First-principles data

Ge-H bond oxidation by CH3CO3H with HF in aqueous solution, GeH2(SiH3)-H cluster model of SiGe, 3 extra explicit H2O, preassociated etchant at 1 mol/L, concerted oxidation by ωB97M-V/SMD//B3LYP-D4 (remark: this method missed its lab check; probably too high, as this functional overestimates saddles with a long O-O bond) -> Gibbs energy of the transition state relative to the separated reactants (Ge-O forms, H-O forms, Ge-H breaks and O-O breaks, 25 °C) 130.7 kJ/mol
oxidative attack of H2O2 on the Si–Si bond of Si(SiH3)F2–SiH3 (a cluster representing silicon) in water, 1 mol/L etchant, direct one-step oxidation, no extra explicit H2O by LC-ωPBE-D3(BJ)/SMD//B3LYP-D4 (remark: this method missed its lab check; a closed shell was kept, though an open one is lower) -> Gibbs energy of the transition state relative to the separated reactants (2 Si-O bonds form, Si-Si breaks, O-O breaks and H transfer, 25 °C) 165.8 kJ/mol
Ge-H bond oxidation by H2O2 with F⁻ ions in aqueous solution, Ge(SiH3)3-H cluster model of SiGe, 3 extra explicit H2O, preassociated etchant at 1 mol/L, concerted oxidation by ωB97M-V/SMD//B3LYP-D4 (remark: this method missed its lab check; probably too high, as this functional overestimates saddles with a long O-O bond) -> Gibbs energy of the transition state relative to the separated reactants (Ge-O forms, H-O forms, Ge-H breaks, O-O breaks and H transfer, 25 °C) 156.6 kJ/mol